DFT results

Compound & Symmetry & System & Functional & Remark & Magnetic moment per atom [μB/atom] \\
\hline
MnFeGa4O8 & F-43m & -3.6% uniaxial strain along [110], other dimensions held & GGA-PBEsol & not the ground state & 0.64 \\